Computed values

MACE-MPA-0 (machine-learned potential) gives monoclinic Ti6C5O (No. 12) a heat of formation of -1.20 eV atom⁻¹.
DFT (LDA) gives InAu3Sn (Pmmn) (remark: doubtful: it includes the strain energy of another functional's geometry) a heat of formation of -0.16 eV atom⁻¹.